Compound; Symmetry; Case; Theory; Remark; Result; lab value
MgCd2SSe2; Imm2; -3.6% biaxial strain in the (001) plane; PBE; -; frequency of the lowest Γ-point optical mode (negative values denote imaginary frequencies) 39.18 cm⁻¹; -
MgZn2S3; P3m1, No. 156; -; LDA; -; frequency of the lowest Γ-point optical mode (negative values denote imaginary frequencies) 58.27 cm⁻¹; -
half-Heusler YNiBi; -; +3% (001) biaxial strain; PBEsol; -; frequency of the lowest Γ-point optical mode (negative values denote imaginary frequencies) 131.1 cm⁻¹; -
K2NiF4-type Sr2SnO4; I4/mmm, No. 139; (100) biaxial strain, ε∥ = +2.4%, ε⊥ = 0; rigid-ion Morse (force field); -; frequency of the lowest Γ-point optical mode (negative values denote imaginary frequencies) 78.44 cm⁻¹; -
HfTi2CN2; I4mm, No. 107; -; MACE-MPA-0 (machine-learned potential); -; frequency of the lowest Γ-point optical mode (negative values denote imaginary frequencies) 142.2 cm⁻¹; -
Li3PS4; I-42m, No. 121; at a pressure of 2.5 GPa; PET-OMAD-S (machine-learned potential); -; frequency of the lowest Γ-point optical mode (negative values denote imaginary frequencies) 88.21 cm⁻¹; -
GaAl2P3; P3m1, No. 156; -; PBE; -; "frequency of the lowest Γ-point optical mode (negative values denote imaginary frequencies) 85.70 cm⁻¹; mean high-frequency relative permittivity 8.926"; -
anatase-type ZrO2; I41/amd; -3% biaxial strain in the (110) plane; r2SCAN; -; "frequency of the lowest Γ-point optical mode (negative values denote imaginary frequencies) 104.9 cm⁻¹; mean high-frequency relative permittivity 4.143; zero-frequency electronic refractive index (directional average) 2.035"; unstrained ZrO2 (phase not stated): electronic permittivity 4.8 (from refractive index squared), refractive index 2.2 (average index)
ordered W0.5Mo0.5O2; P-6m2, No. 187; +0.5% strain applied along the [1-100] axis; PET-MAD-S 1.6+D3(BJ) (machine-learned potential); -; frequency of the lowest Γ-point optical mode (negative values denote imaginary frequencies) 24.08 cm⁻¹; -
Ti2ZrMoGe4; C2/m, No. 12; -; MACE-MPA-0 (machine-learned potential); -; frequency of the lowest Γ-point optical mode (negative values denote imaginary frequencies) 74.13 cm⁻¹; -
TaVSe5; Pm, No. 6; -; PET-MAD-S 1.6 (machine-learned potential); -; frequency of the lowest Γ-point optical mode (negative values denote imaginary frequencies) 55.99 cm⁻¹; -
Li2MgCd; Fm-3m; -; PBEsol; -; frequency of the lowest Γ-point optical mode (negative values denote imaginary frequencies) 155.4 cm⁻¹; -
Fe2CuNi; P3m1, No. 156; -; MACE-MPA-0 (machine-learned potential); -; frequency of the lowest Γ-point optical mode (negative values denote imaginary frequencies) 70.47 cm⁻¹; -
Ge7C; P-43m, No. 215; -; GFN1-xTB (tight binding); -; frequency of the lowest Γ-point optical mode (negative values denote imaginary frequencies) 69.69 cm⁻¹; -
ordered MoS0.5Se1.5; -; two-dimensional structure, uniaxial Δa/a0 = +4% at fixed transverse dimensions, with a the shortest lattice vector; GFN1-xTB (tight binding); -; frequency of the lowest Γ-point optical mode (negative values denote imaginary frequencies) 85.90 cm⁻¹; -
ordered Ga0.75Al0.25N; P3m1, No. 156; +3% (0001) biaxial strain; PBEsol; -; frequency of the lowest Γ-point optical mode (negative values denote imaginary frequencies) 109.3 cm⁻¹; -
NiV2; Fm-3m, No. 225; -; SevenNet-l3i5 (machine-learned potential); -; frequency of the lowest Γ-point optical mode (negative values denote imaginary frequencies) 102.3 cm⁻¹; -
YAl4N5; C2/m, No. 12; -; MACE-MPA-0 (machine-learned potential); -; frequency of the lowest Γ-point optical mode (negative values denote imaginary frequencies) 129.5 cm⁻¹; -
NbRuCoAl; P4mm, No. 99; -1.6% (001) biaxial strain; PBEsol; -; frequency of the lowest Γ-point optical mode (negative values denote imaginary frequencies) 166.3 cm⁻¹; -
1T-HfSe2; -; -; optB88-vdW; -; frequency of the lowest Γ-point optical mode (negative values denote imaginary frequencies) 102.1 cm⁻¹; -
RuNbO4; Cmmm, No. 65; -; SevenNet-l3i5 (machine-learned potential); -; frequency of the lowest Γ-point optical mode (negative values denote imaginary frequencies) 48.11 cm⁻¹; -
wurtzite InAs; -; -; GFN1-xTB (tight binding); -; frequency of the lowest Γ-point optical mode (negative values denote imaginary frequencies) 15.28 cm⁻¹; -
RuRhCo; Imm2, No. 44; -; PET-OMat-S (machine-learned potential); -; frequency of the lowest Γ-point optical mode (negative values denote imaginary frequencies) 157.7 cm⁻¹; -
cubic AlP; -; +2.4% strain applied along the [110] axis; r2SCAN; -; frequency of the lowest Γ-point optical mode (negative values denote imaginary frequencies) 428.7 cm⁻¹; -
MoWO6; P4/mmm; +1.5% biaxial strain in the (001) plane; LDA; -; frequency of the lowest Γ-point optical mode (negative values denote imaginary frequencies) -674.7 cm⁻¹; -
In2Ga2Se3Te; P3m1, No. 156; -; PBE+D3(BJ); -; frequency of the lowest Γ-point optical mode (negative values denote imaginary frequencies) 19.49 cm⁻¹; -
KS; P6_3/mmc, No. 194; -; PBEsol; -; "frequency of the lowest Γ-point optical mode (negative values denote imaginary frequencies) 57.18 cm⁻¹; mean high-frequency relative permittivity 3.461; zero-frequency electronic refractive index (directional average) 1.861"; -
hexagonal CdS; -; (0001) biaxial strain, ε∥ = -2.4%, ε⊥ = 0; PET-MAD-S 1.6+D3(BJ) (machine-learned potential); -; frequency of the lowest Γ-point optical mode (negative values denote imaginary frequencies) 29.48 cm⁻¹; -
GeHfO4; P312, No. 149; -; MACE-MPA-0+D3(BJ) (machine-learned potential); doubtful: it relaxed to a cell whose proportions differ from the given one's by over 8%; frequency of the lowest Γ-point optical mode (negative values denote imaginary frequencies) -103.4 cm⁻¹; -
AlAs; -; +1.5% (001) biaxial strain; PBE; -; "frequency of the lowest Γ-point optical mode (negative values denote imaginary frequencies) 338.2 cm⁻¹; mean high-frequency relative permittivity 9.707"; unstrained AlAs (sphalerite, F-43m): electronic permittivity 8.16 (extrapolated to high frequency)
PbSO4; Pmn21; -; SevenNet-l3i5 (machine-learned potential); -; frequency of the lowest Γ-point optical mode (negative values denote imaginary frequencies) 33.81 cm⁻¹; -
MgI2; R-3m, No. 166; +1.5% (0001) biaxial strain; PET-OMat-S+D3(BJ) (machine-learned potential); -; frequency of the lowest Γ-point optical mode (negative values denote imaginary frequencies) 62.79 cm⁻¹; -